Calculated properties

Crystal & Space group & System & Method & Maximum change in position of a host atom [Å] \\
\hline
Cd$_{2}$HgZn$_{3}$Se$_{6}$ & #156 & neutral point defect $\mathrm{O_{i}}$, 36-atom cell & DFT (r2SCAN) & 0.900 \\
TaMoCo4 & C2/m & neutral Ta-on-Co antisite (site 3 of 3), 36-atom cell & DFT (r2SCAN) & 0.087 \\